First-principles data

[r2SCAN+rVV10] HfCl₄ adsorbed on the clean p(2×2) Si₀.₅Ge₀.₅(100) surface with buckled dimers, adsorbed as the whole molecule, 0.82 per square nanometre (remark: one random arrangement of the alloy): closest bonding distance of adsorbate Hf to surface Ge = 2.97 Å, closest bonding distance of adsorbate Cl to surface Si = 2.31 Å, largest change in hafnium-chlorine bond length on adsorption = 0.231 Å